Q: What does r2SCAN give for a neutral O interstitial defect (O_{i}) in V5B2Ge (space group I4/mcm, tetragonal) (32-atom supercell)?
A: The electronic density of states near the Fermi level (within about 0.4 eV) is 0.421 states/eV per atom.

Q: What does HSE06 give for a neutral Sn vacancy in SrSnS2F (space group P4/nmm) (40-atom cell)?
A: The electronic density of states near the Fermi level (within about 0.4 eV) is 0.249 states/eV per atom.